DFT results

trigonal C2Na2Pd (P-3m1) | DFT (r2SCAN) | orientationally averaged static dielectric constant ε(0) 10.6 | mean polar optical phonon energy 23 meV | mean phonon energy 42 meV